Computed values

Formula, Symmetry, Case, Method, Remark, Total spin moment m_s of the cell [μB], Largest on-site spin moment [μB]
AgP₂BiS₆, -, "substitutional Si impurity at the P site (site 1 of 2) in a sheet, 1-in-6 replacement", GGA-PBE, doubtful, 0.498, 0.039
ordered W₀.₂₅Mo₀.₇₅Te₂, P6̄m2, "substitutional vanadium impurity at the Mo site (site 2 of 2), 1-in-9 replacement", GGA-PBE, "doubtful: the moment doesn't fit the electron count, so bands are partly filled on this k-mesh", 0.564, 0.469
Al₅GaP₆, P3m1, "neutral antisite Al on the P sublattice (site 5 of 6), 36-atom supercell", PBE+D3, doubtful, 0.253, 0.083
Al₅InN₆, Cm, "substitutional Mg impurity at the Al site (site 5 of 5), 1-in-15 replacement", r2SCAN meta-GGA, -, 0.997, 0.131